Computed values

* Bi2Te2Se [P21/m], (001) surface, 11.9 Å film: SG4 (remark: doubtful: it includes the strain energy of another functional's geometry) surface energy γ 0.37 J m-2
* K2CdCl4 [C2/m]: GGA-PBEsol Hill shear modulus 9.14 GPa, E_VRH 23.24 GPa, Poisson's ratio νH in the Hill approximation 0.271, longitudinal wave speed cL in a polycrystal 3.145 km s⁻¹, polycrystalline transverse sound velocity 1.762 km s⁻¹
* BGe2Ir3Sc3 [P31m], neutral Ge_Ir center, simulation box of 27 atoms: r²SCAN mean outward displacement of first-shell atoms from the defect site 0.365 Å, largest displacement magnitude among host-lattice atoms 0.784 Å
* Ga8N7P [Cm], neutral N vacancy (site 3 of 5), 32-atom cell: HSE theoretical largest gap near EF 0.856 eV, theoretical energy gap between occupied and unoccupied states 0.000 eV